formula; symmetry; case; theory; remark; result
gas-phase dissociative electron attachment e⁻ + AlCl2(OiPr) → AlCl2 + OiPr⁻; -; -; CCSD(T)//ωB97X-D3(BJ); not checked against measurements; thermochemical threshold energy at 0 K 3.19 eV
reaction Rh(cyclo[CCH2CH2CHCHCH2CH2CH])(acac)* → Rh(acac)* + cyclo[CCH2CH2CHCHCH2CH2CH]* on Rh(211); -; acac: acetylacetonate; RPBE//rev-vdW-DF2; this method puts whole depositions too far uphill; reaction energy (each species adsorbed separately) -0.62 eV
interstitial H in amorphous In-Ga oxide (In:Ga = 1:5); -; charge +1, as a hydroxyl whose O is bonded to Ga at 1.84 Å, In at 2.15 Å, with the next O 1.71 Å from H; r2SCAN meta-GGA; "a learned potential made the glass; this method's wavenumbers just missed their lab check"; "harmonic O-H stretch wavenumber 3287 cm-1; O-H bond length 0.987 Å; Bader charge of H 0.61 e"
gas-phase reaction [CoBr2]2 → 2 CoBr2; -; -; a collision-limit estimate on ωB97M(2)//PBE0-D3(BJ); "not checked against measurements; a ground state's spin is unsure"; "log10 of an upper bound on the high-pressure rate constant in s⁻¹ (200 °C) 3.6; log10 of an upper bound on the high-pressure rate constant in s⁻¹ (300 °C) 6.1; log10 of an upper bound on the high-pressure rate constant in s⁻¹ (400 °C) 7.8"
aqueous [Ru(H2O)6]³⁺; -; octahedral, doublet; ωB97M-V/SMD//B3LYP-D4 with no outer waters; -; "lowest Wiberg bond order from Ru to water 0.35; highest Wiberg bond order from Ru to water 0.41"
the gas-phase dissociative ionization e⁻ + nPrSH → CH3CH2CH2S + H⁺ + 2 e⁻; -; parent molecule: 1-propanethiol; CCSD(T)//ωB97X-D3(BJ); not checked against measurements; thermochemical threshold energy at 0 K 17.27 eV
3C-SiC; F-43m; Na on Si's site, neutral, 3 unpaired electrons; HSE06 (partly with r2SCAN force constants) + T-matrix; "not checked against measurements; leaves out scattering by the defect's spin or reorientation; the change in the bonds probably reaches beyond the atoms calculated; from a small supercell, whose images affect the defect strongly"; resonant phonon-scattering frequency 5.2 THz
Si(111) with every top Si atom bearing a single H; -; etch step (*Si)Si(OH)3 + H2O(g) → *SiH + Si(OH)4(g) (H2O breaking the last Si-Si back bond), surface area of 1.15 nm² per cell; rev-vdW-DF2//r2SCAN+rVV10; "not checked against measurements; the reference surface relaxed to a lower form"; "adsorption energy before reaction (negative if bound) -0.46 eV; reaction energy (from the separated reactants to the separated products) -0.73 eV; reaction energy (from the separated reactants to the adsorbed products, before desorption) -0.97 eV; desorption energy of the gaseous product 0.24 eV"
aqueous cleavage of the Si-Si bond of Si(AsH2)(SiH3)(OH)-SiH3 (a cluster model of silicon with arsenic) by OH⁻; -; 3 added explicit waters, c(etchant) = 1 mol/L, along the associative path; ωB97M-V/SMD//B3LYP-D4; "this method missed its lab check; the change with temperature is unreliable"; "Gibbs energy barrier at 80 °C (largest rise from the reactants or any minimum reached first) 56.9 kJ/mol; log10 of the Eyring rate per bond in s⁻¹ (80 °C, 1 mol/L of etchant) 4.4"
gaseous AlH(NH3); -; name: amminehydridoaluminium; binary-encounter-Bethe (BEB) theory on Hartree-Fock orbitals with an ωB97M-V threshold; not checked against measurements; "electron-impact ionization rate coefficient (Maxwellian electrons, kT = 2 eV) 1.9e-15 m³/s; electron-impact ionization rate coefficient (Maxwellian electrons, kT = 3 eV) 8.1e-15 m³/s; electron-impact ionization rate coefficient (Maxwellian electrons, kT = 5 eV) 2.9e-14 m³/s; electron-impact ionization rate coefficient (Maxwellian electrons, kT = 10 eV) 9.3e-14 m³/s"
Cu; Fm-3m; Y on Cu's site at the top of the slip by 1/2[1-10] on (110); r2SCAN meta-GGA; -; "Bader charge of Y (on the site nearest the fault plane) 1.60 e; distance from Y to its nearest atom (on the site nearest the fault plane) 2.552 Å; Bader charge of Y (far from the fault) 1.51 e; distance from Y to its nearest atom (far from the fault) 2.659 Å; relaxation volume (far from the fault) 16.4 Å³"
hydroxylated monoclinic ZrO₂(1̄11) with 4.5 bridging OH nm⁻²; -; "reaction [C4H9S]* + Ru(tmm)(CO)3 → [C4H9S]Ru(tmm)(CO)2* + CO (Ru(tmm)(CO)3 = tricarbonyl(trimethylenemethane)ruthenium) at a full inhibitor layer of butanethiol (bound by BuSH + OH* → C4H9S* + H2O; 3.0 per nm²), less one molecule per cell,, A = 1.33 nm² per cell"; r2SCAN+rVV10; an unconfirmed saddle; "Bader charge of the reacting S atom at the transition state -0.52 e; Bader charge of the reacting Ru atom at the transition state 0.89 e; Bader charge of the reacting C atom at the transition state 1.06 e"
non-crystalline Hf₂Si₂O₅N₂; -; reaction Hf-N + H2O → Hf-OH + H-N of one molecule with one Hf-N bond, single typical bond, r = 2.08 Å, nearest neighbors 5 O + 2 N for the attacked Hf and 1 Si + 2 Hf for the leaving N, θ = 106° and 122° to the bond at that N; PBE0-D3(BJ) on r2SCAN+rVV10 geometries; "a learned potential made the glass; the attacked bond doesn't fully break"; "calculated gap of the cell at Γ (at the transition state) 4.96 eV; calculated gap of the cell at Γ (in the product) 5.05 eV"
the gas-phase dissociation RuF2Cl2⁺ → RuFCl2 + F⁺; -; -; ωB97M-V//ωB97X-D3(BJ); not checked against measurements; dissociation energy at 0 K 10.19 eV
hydrogen interstitial near the heterointerface of an amorphous ZrO₂ film on amorphous Al₂O₃; -; on the a-Al₂O₃ side, 0.6 Å from interface 1, bonds: 1 O at charge +1, 2 Zr at charge -1, Fermi level at the valence band maximum of a-ZrO₂, chemical potential from H₂ molecules; HISS; "one site in one model; not checked against measurements"; "formation energy (charge +1) -3.51 eV; formation energy (charge 0) 2.55 eV; formation energy (charge -1) 5.20 eV"
amorphous Ga-Zn oxide (Ga:Zn = 5:1); -; "O atom (bonded to 3 Ga; 3.00 Å from the defect) at an O vacancy holding one H (charge +1; as H on metal; the missing O was bonded to 3 Ga; nearest metals Ga at 2.0 Å, Ga at 2.4 Å, Ga at 2.5 Å, Ga at 3.1 Å and Zn at 3.5 Å)"; LAK on r2SCAN geometries; "such values missed their lab check; a learned potential made the glass"; quadrupole coupling C_Q of ¹⁷O 5.40 MHz
amorphous InGaZnO4 with 6.9 OH per nm²; -; "Si atom (in C6H15O3Si; bonded to 3 O, and to O of the surface) of the adsorbed product of the step O-H* + Si(OEt)4 → O-Si(OEt)3* + EtOH, coverage 0.86 per nm²"; HSE06 ΔSCF on r2SCAN+rVV10 geometries; "not checked against measurements; one small patch, and a learned potential made the glass; the surface is metastable, as it has a lower form; the product may have lower forms"; core-level Si 2p3/2 binding-energy shift (relative to Si bonded to 4 O in gaseous Si(OEt)4) -0.65 eV
α-quartz silicon(IV) oxide; -; carbon replacing silicon, charge -1, spin 1/2, about C1 symmetry, nucleus: Si with 4 O at 1.61 to 1.63 Å, 2.63 Å from the atom with the most spin; DD-PBE0 on HSE06 geometries; this charge is never the stable one; net spin on the atom (in its Voronoi cell) 0.004 electrons
F on O's site in a stack of amorphous HfO2 between Ru(0001) electrodes; -; 3.0 Å from the electrode's outer plane at interface 1, in the amorphous HfO2, at a site bonded to 3 Hf + 1 Ru, 10.5×10¹³ per cm²; LAK; "one site in one model; the defect moves or rebonds away from this site; includes another atom's leaving its site; includes a wider rearrangement of the stack; far spins add noise; not checked against measurements"; formation energy at the electrode's Fermi level (against F2 molecules and O2 molecules) -0.56 eV
decomposition of surface-bound Al(N(CH₃)₂)(Me-amd) to adsorbed Al(N(CH₃)₂) and adsorbed N,N'-dimethylacetamidinate on the Al/Rh-terminated (110) face of RhAl; -; Me-amd: N,N'-dimethylacetamidinate; optB88-vdW//rev-vdW-DF2; this method puts whole depositions too far uphill; reaction energy (each species adsorbed separately) 0.68 eV
α-Al2O3; R-3c; Fe on Al's site, net spin 4 μB at charge -1 and 3 μB at charge -2; r2SCAN meta-GGA; such values missed their lab check; emission width at 0 K (hole capture at charge -2) 0.67 eV
SiH₃SiH₂ on Ir(111) in the presence of preadsorbed acac (1.9 ligands/nm²); -; 1.61 nm² cell, acac: acetylacetonate; r2SCAN+rVV10//rev-vdW-DF2; "the same calculation in rev-vdW-DF2 missed its lab check on clean surfaces; an adsorbed state may be short-lived; only a state on top of the layer, and a chemisorbed one may have been missed"; formation energy (against SiH4(g) and H2(g)) 1.38 eV
reaction 2 IrCp(CO)2(g) + 11 AlH3(N(CH3)3)(g) → Ir2Al9(s) + 2 AlCp(g) + 11 N(CH3)3(g) + 4 CO(g) + 33/2 H2(g); -; -; RPBE//rev-vdW-DF2; this method missed its lab check, putting depositions too far uphill; "electronic reaction energy -3.97 eV; reaction free energy with each gas at 1 bar (200 °C) -16.84 eV; reaction free energy with each gas at 1 bar (300 °C) -19.31 eV; reaction free energy with each gas at 1 bar (400 °C) -21.81 eV"
hydrogen interstitial (H_i) in a-In-Ga-Zn-O with In:Ga:Zn = 2:1:3; -; N = 162 atoms, sample 2; r2SCAN + transition-state theory; "a learned potential made the glass; not checked against measurements"; "ratio of the proton's diffusivity to the deuteron's (at 100 °C) 1.4; ratio of the proton's diffusivity to the deuteron's (at 200 °C) 1.4; ratio of the proton's diffusivity to the deuteron's (at 300 °C) 1.4; ratio of the proton's diffusivity to the deuteron's (at 400 °C) 1.4"
polar orthorhombic HfO₂ (space group 29) with cation-site Al at 6.25% and compensating O vacancies on 1.56% of the O sublattice; -; (111) film with εxx = εyy = -2% in the film plane, one Hf₃₀Al₂O₆₃ SQS supercell, homogeneous reversal, former spacer layers carrying the polarization afterwards and former polar layers acting as spacers; r2SCAN meta-GGA; "the same calculation in r2SCAN+rVV10 missed its lab check; the polar phase is strongly distorted; the saddle didn't fully converge; real films switch at far lower fields"; "intrinsic coercive field from the path's steepest slope (forward) 5.4 MV/cm; intrinsic coercive field from the path's steepest slope (backward) 2.8 MV/cm"
amorphous 5:1:6 indium-gallium-zinc oxide; -; "O atom (bonded to 2 In and 2 Zn; to 2 In and 1 Zn without the defect; 3.32 Å from the defect) at an O vacancy (charge +2; the missing O was bonded to 1 In and 3 Zn; nearest metals Zn at 1.8 Å, Zn at 2.4 Å, Zn at 2.5 Å, Zn at 2.9 Å and In at 3.2 Å)"; LAK on r2SCAN geometries; "such values missed their lab check; a learned potential made the glass"; quadrupole coupling C_Q of ¹⁷O -2.26 MHz
oxidation of the Ge–Ge bond in the Ge model cluster Ge(GeH₃)(OH)₂-GeH₃ by aqueous HOCl; -; reactants plus 3 explicit H2O, etchant conc. 1 M, multistep oxidative route; ωB97M-V/SMD//B3LYP-D4; "this method missed its lab check; B3LYP-D4 and ωB97M-V disagree, so the saddle may be misplaced; ωB97M-V's barriers for Ge and SiGe are far above those from measured etch rates"; "gas-phase electronic part of the Gibbs energy barrier at 25 °C 49.6 kJ/mol; continuum solvation part of the Gibbs energy barrier at 25 °C -3.5 kJ/mol; zero-point part of the Gibbs energy barrier at 25 °C 4.5 kJ/mol; thermal enthalpy part of the Gibbs energy barrier at 25 °C 2.0 kJ/mol; entropic (-TΔS) part of the Gibbs energy barrier at 25 °C 51.2 kJ/mol"
one W atom on free-standing monolayer h-BN with a six-atom hole (one ring) whose 6 rim atoms each carry one H; -; activated state for permeation through the membrane; r2SCAN+rVV10; the top is a crossing of two electronic states; deformation energy of the sheet 0.42 eV
Hf_i near the m-HfO₂(001)/a-SiO₂ interface; -; z = 1.1 Å into a-SiO₂ (z = 0 at interface 2), nearest bonded atoms 5 O at q = +4 and 6 O at q = -2; HSE06 hybrid DFT; "one site in one model; the defect moves or rebonds away from this site"; "net spin moment (charge state -2) 0.00 μB; length of the Hf atom's shortest bond, to O (charge state -2) 1.92 Å; intrinsic atomic orbital (IAO) charge of the Hf atom (charge state -2) 1.56 e"
dititanium nitride; #136; vacancy-mediated migration of germanium, on the Ti sublattice, in a pair with one Ti vacancy; RPBE on r2SCAN geometries; "not checked against measurements; the host rearranges differently round the pair and the lone vacancy"; solute-vacancy binding energy (positive if they attract) 1.24 eV
Ta3AlC2; P63/mmc; -; PBEsol + Boltzmann transport; the same calculation in r2SCAN missed its lab check; "electron mean free path at 295 K, as ρλ over the phonon-limited resistivity (along a) 29.6 nm; electron mean free path at 295 K, as ρλ over the phonon-limited resistivity (along c) 26.3 nm; current-weighted electron mean free path at 295 K (along a) 31.6 nm; current-weighted electron mean free path at 295 K (along c) 28.1 nm"
Pt₅Ga₃; #65; relaxed using the r2SCAN functional, c the shortest axis and b the longest; r2SCAN + Boltzmann transport with a constant mean free path; "not checked against measurements; the lattice has imaginary phonons at 295 K in one or more functionals"; "transverse orbital magnetoresistance Δρ/ρ (averaged over three axes, with field times mean free path at 100 T nm) 1.1 %; transverse orbital magnetoresistance Δρ/ρ (averaged over three axes, with field times mean free path at 1000 T nm) 30 %; longitudinal orbital magnetoresistance Δρ/ρ (averaged over three axes, with field times mean free path at 100 T nm) 0.66 %; longitudinal orbital magnetoresistance Δρ/ρ (averaged over three axes, with field times mean free path at 1000 T nm) 20 %"